DFT results

| formula | symmetry | system | functional | result |
|---|---|---|---|---|
| Nb₃Ru₅Ti₂ | - | (100)-oriented slab, ~13 Å thick ({211} of the parent cubic lattice), outermost Ru replaced by Co | HISS | density of electronic states g(E) within roughly 0.2 eV on either side of the Fermi level 0.377 states/eV per atom |
| Ge₆Ir₇Y₄ | Im-3m, #229 | neutral Ir-on-Y antisite, 34 atoms per supercell | r²SCAN | mean radial shift ⟨Δr⟩ of the defect's first neighbours (negative if inward) -0.087 Å; max. displacement of host atoms 0.143 Å |